Calculated properties

- SiO2 (amorphous, free surface OH: 1.4 nm⁻²), etch step (*O)3SiF + HF(g) + H2O(g) → (*O)2SiF2 + *OH + H2O(g) (HF breaking the Si-O back bond, with H2O as the proton's relay), at the Si that starts bonded to F at 1.58, O at 1.62, O at 1.64 and O at 1.66 Å, whose 1.66 Å bond breaks, 1.45 nm² cell: RPBE//r2SCAN+rVV10 (remark: r2SCAN+rVV10 missed its lab check on barriers; a lower adsorbed state, with the proton already passed, may exist; one patch of a glass that a learned potential made; one site of one small amorphous model; the surface is metastable, as it has a lower form) activation barrier (from the adsorbed state) 0.57 eV
- Si(100)-(2×1) slab fully H-capped at the dimers, one H per dimer atom, etch step (*Si)Si(OH)3 + H2O2(g) → *Si(OH) + Si(OH)4(g) (H2O2 breaking the last Si-Si back bond; once the site has reacted with 2 H2O), 1.18 nm² cell: HSE06-D3(BJ)//r2SCAN+rVV10 (remark: r2SCAN+rVV10 missed its lab check on barriers; a lower path may exist) activation barrier (from the adsorbed state) 1.06 eV, transition-state energy (relative to the separated reactants) 0.62 eV, reverse barrier (from the adsorbed products) 6.21 eV
- a-Al2O3 (7.2 OH/nm²), reaction HCOOH → O2CH* + H* (by O-H scission), 1.11 nm² cell: rev-vdW-DF2//r2SCAN+rVV10 (remark: r2SCAN+rVV10 missed its lab check on barriers; includes a surface proton's move; one patch of a glass that a learned potential made; the slab has a lower form) activation barrier (from the adsorbed state) 0.18 eV
- GaN(10-10) surface with one terminal Ga-F bond per top-layer Ga and one terminal N-H bond per top-layer N, etch step *NH + HBr(g) → Br (on 1 Ga) + *NH-H (HBr splitting its H-Br bond), 0.99 nm² cell: rev-vdW-DF2//r2SCAN+rVV10 (remark: not checked against measurements) activation barrier (from the adsorbed state) 1.87 eV, transition-state energy (relative to the separated reactants) 1.45 eV, reverse barrier 0.51 eV
- bare TiN(100), reaction [C4H9O3P]H* + MoCl5 → [C4H9O3P]MoCl4* + HCl at a full inhibitor layer of butylphosphonic acid (bound by BuPO3H2 → PC4H10O3* + ½ H2; 5.6 per nm²), 1.78 nm² cell: optB88-vdW//r2SCAN+rVV10 (remark: not checked against measurements; from a constrained structure, not a true saddle; the adsorbed precursor is ionized, so this holds only at about one per cell) activation barrier (from the adsorbed state) 6.40 eV
- chlorine-terminated Ge(111) surface, reaction GeH2(g) + Cl* → GeH2Cl* (insertion in a surface bond) at a surface Ge atom, 1.25 nm² cell: HSE06-D3(BJ)//r2SCAN+rVV10 with a ωB97M-V cluster correction (remark: not checked against measurements; other bonds change too; the saddle may be that of another motion) activation barrier (from the adsorbed state) 0.29 eV, transition-state energy (relative to the separated reactants) -0.36 eV, reverse barrier 1.78 eV
- β-Si3N4(0001) with 6.0 × 10^14 cm⁻² NH2 and 6.0 × 10^14 cm⁻² NH, etch step (*N)2SiF2 + NH3(g) → (*N)SiF2(NH2) + *NH (NH3 breaking the Si-N back bond; once the site has reacted with 1 HF; the site also has a dative bond to *NH2), 1.50 nm² cell: r2SCAN+rVV10 (remark: this method missed its lab check on barriers) activation barrier (from the adsorbed state) 1.47 eV, transition-state energy (relative to the separated reactants) 1.03 eV
- Si0.5Ge0.5(100)-2×1 surface with one hydrogen atom bonded to each end of every dimer, reaction Si2H6 → SiH2(SiH3)* + H* (opening one of the surface's Si-Ge bonds), 1.22 nm² cell: ωB97M-V//r2SCAN+rVV10 (remark: r2SCAN+rVV10 missed its lab check on barriers; one random arrangement of the alloy) activation barrier (from the adsorbed state) 2.21 eV, transition-state energy (relative to the separated reactants) 1.71 eV
- otherwise H-passivated 4H-SiC(000-1) surface with bilayer-high steps, reaction C2H5* → H* + C2H4(g) (β-hydride elimination; the group's β H atom goes to the Si atom that bore the alkyl) at two neighbouring atoms of a step's edge (Si-C2H5 and Si-H), 2.62 nm² cell: HSE06-D3(BJ)//r2SCAN+rVV10 (remark: not checked against measurements) activation barrier 3.41 eV, reverse barrier (from the adsorbed products) 2.25 eV
- ZrN (100) surface, no adsorbates, etch step *NH + HBr(g) → Br (on 1 Zr) + *NH-H (HBr splitting its H-Br bond; once the site has reacted with 1 HBr), 1.36 nm² cell: RPBE//r2SCAN+rVV10 (remark: not checked against measurements; a barrierless path may exist; its electronic state is in doubt) activation barrier (from the adsorbed state) 0.45 eV, transition-state energy (relative to the separated reactants) 0.18 eV, reverse barrier 2.03 eV
- bare (110) face of RuO2, reaction aniline → NHPh* + H* (by N-H scission), 1.18 nm² cell: optB88-vdW//r2SCAN+rVV10 (remark: r2SCAN+rVV10 missed its lab check on barriers; its electronic state is in doubt; r2SCAN+rVV10's magnetism here may be an artefact) activation barrier (from the adsorbed state) 0.37 eV, transition-state energy (relative to the separated reactants) -2.11 eV
- a-Ta2O5 (4.7 OH/nm²), reaction RuCp2 → Ru(C5H5)* + C5H5* (RuCp2 = bis(cyclopentadienyl)ruthenium), 1.27 nm² cell: ωB97M-V//r2SCAN+rVV10 (remark: r2SCAN+rVV10 missed its lab check on barriers; one patch of a glass that a learned potential made; the saddle may be that of another motion; the slab has a lower form) activation barrier (from the adsorbed state) 2.74 eV, transition-state energy (relative to the separated reactants) 1.54 eV
- MoO3(010) (α phase, bare surface), ligand transfer O* + BF3 → O-BF2* + F*, which hands F to a top Mo atom (originally bonded to 6 O), 1.29 nm² cell: ωB97M-V//r2SCAN+rVV10 (remark: not checked against measurements; a structure isn't fully relaxed; no saddle was found; the slab may be too thin) activation barrier (from the adsorbed state) 0.91 eV, overall barrier (largest rise from any state to a later one) 0.91 eV
- a-HfO2 (6.7 OH/nm²), reaction O-H* + HfCpCl3 → O-Hf(C5H5)Cl2* + HCl (HfCpCl3 = trichloro(cyclopentadienyl)hafnium), 1.19 nm² cell: r2SCAN+rVV10 (remark: this method missed its lab check on barriers; from a constrained structure, not a true saddle; one patch of a glass that a learned potential made) activation barrier (from the adsorbed state) 1.20 eV, transition-state energy (relative to the separated reactants) -1.21 eV
- monoclinic ZrO2(-111) with a bridging hydroxyl coverage of 4.5 OH/nm², reaction OH* + aniline → NHPh* + H2O (surface group's replacement), 1.33 nm² cell: rev-vdW-DF2//r2SCAN+rVV10 (remark: not checked against measurements; the barrier may be largely the molecule's release from another site; the product isn't quite the equation's) activation barrier (from the adsorbed state) 0.28 eV, transition-state energy (relative to the separated reactants) -0.97 eV, reverse barrier (from the adsorbed products) 0.02 eV, overall barrier (largest rise from any state to a later one, desorption included) 1.38 eV
- bare Cu(111), reaction C4H10N* → C4H9* + HN* at a full inhibitor layer of butylamine (bound by BuNH2 → C4H10N* + ½ H2; 6.1 per nm²), 1.48 nm² cell: RPBE//r2SCAN+rVV10 (remark: r2SCAN+rVV10 missed its lab check on layers' densities and losses) activation barrier 2.24 eV